DFT results

| compound | symmetry | functional | result |
|---|---|---|---|
| Bi3ScIr4O14 | R-3m | r²SCAN | compression modulus 207 GPa |
| skutterudite FeAs3 | - | r²SCAN | volume per atom 17.9 Å³ per atom |